Simulation summary

An O atom (neighbours Zn at 1.94 Å (which has 3 O), Zn at 1.95 Å (4 O), In at 2.10 Å (6 O), Zn at 2.16 Å (4 O); 2.48 Å from the defect) at interstitial H (charge -1; as H on metal; nearest metals Zn at 1.7 Å, Zn at 1.8 Å, Zn at 2.5 Å, Zn at 2.6 Å and Zn at 3.0 Å) in amorphous indium-zinc oxide (1:3 In:Zn) was studied in HSE06 on r²SCAN geometries (remark: such values missed their lab check; a learned potential made the glass; usually not the lowest form at this charge; includes a lasting rearrangement of the glass), where its ¹⁷O quadrupole coupling constant (C_Q) equals 2.94 MHz and its asymmetry η_Q of the quadrupole coupling tensor equals 0.28.
cubic HfSb (P2_13, cubic) (r2SCAN structure) was studied in PBEsol + Boltzmann transport with a constant mean free path (remark: not checked against measurements), where its orbital contribution to the transverse MR ratio (3-axis avg., B·λ = 100 T·nm) equals 0.77 %, its orbital contribution to the transverse MR ratio (3-axis avg., B·λ = 1000 T·nm) equals 25 %, its ordinary (orbital) longitudinal magnetoresistance averaged over three axes at a field–mean-free-path product of 100 T nm equals 0.20 % and its ordinary (orbital) longitudinal magnetoresistance averaged over three axes at a field–mean-free-path product of 1000 T nm equals 4.6 %.